First-principles data

MgZnO2 [P3m1], -2% biaxial strain in the (10-10) plane by GLLB-SC (remark: doubtful) → orientationally averaged effective hole mass (harmonic average) 1.050 m_e
ordered Ge<sub>2.5</sub>Sn<sub>0.5</sub>N<sub>4</sub> [Pm, #6], -1% (100) biaxial strain by DFT (PBE) (remark: doubtful) → orientationally averaged effective hole mass (harmonic average) 3.658 m_e
AgNO<sub>2</sub> [Imm2, #44] by rVV10 → orientationally averaged effective hole mass (harmonic average) 1.701 m_e
LaBaAlTiO<sub>6</sub> [F-43m, #216] by SCAN (remark: doubtful) → orientationally averaged effective hole mass (harmonic average) 1.081 m_e
AgLiNb2O6 [R3] by mBJ (remark: doubtful) → orientationally averaged effective hole mass (harmonic average) 2.637 m_e
ordered K<sub>0.5</sub>Na<sub>0.5</sub>Cl [P-3m1, #164], +1.5% (0001) biaxial strain by DFT-LDA → orientationally averaged effective hole mass (harmonic average) 1.246 m_e, strain energy E<sub>s</sub> 1.154 meV per atom, ⟨σ<sub>∥</sub>⟩ (tension positive) 0.706 GPa
ordered Hf<sub>0.75</sub>Zr<sub>0.25</sub>O<sub>2</sub> [Amm2, #38] by r2SCAN meta-GGA (remark: doubtful) → orientationally averaged effective hole mass (harmonic average) 1.622 m_e
RbAlO<sub>2</sub> [Fd-3m, #227] by DFT (PBEsol) (remark: doubtful) → orientationally averaged effective hole mass (harmonic average) 1.719 m_e
Y<sub>3</sub>Si<sub>6</sub>N<sub>11</sub> [P4bm, #100], +1% uniaxial deformation along [001] by mBJ → orientationally averaged effective hole mass (harmonic average) 1.701 m_e
AsNbO4 [Cmmm] by DFT-LDA → orientationally averaged effective hole mass (harmonic average) 1.667 m_e
normal spinel Zn<sub>2</sub>SnO<sub>4</sub> by DFT (PBE) (remark: doubtful) → orientationally averaged effective hole mass (harmonic average) 1.641 m_e
ordered Ge<sub>1.5</sub>Si<sub>1.5</sub>N<sub>4</sub> [C2, #5] by r2SCAN meta-GGA (remark: doubtful) → orientationally averaged effective hole mass (harmonic average) 1.445 m_e
Cu<sub>2</sub>InGaO<sub>4</sub> [P-3m1, #164] by DFT (PBE) (remark: doubtful) → orientationally averaged effective hole mass (harmonic average) 3.073 m_e
ZrSi<sub>3</sub>O<sub>8</sub> [Fmm2, #42], +1.5% (100) biaxial strain by r2SCAN meta-GGA (remark: doubtful) → orientationally averaged effective hole mass (harmonic average) 1.891 m_e
ordered In<sub>0.5</sub>Al<sub>0.5</sub>N [Pmn2<sub>1</sub>, #31] by PBE+D3(BJ) → orientationally averaged effective hole mass (harmonic average) 0.416 m_e
Cs<sub>2</sub>HgCl<sub>4</sub> [P2<sub>1</sub>, #4], +1.6% (010) biaxial strain by DFT (PBEsol) (remark: doubtful) → orientationally averaged effective hole mass (harmonic average) 1.387 m_e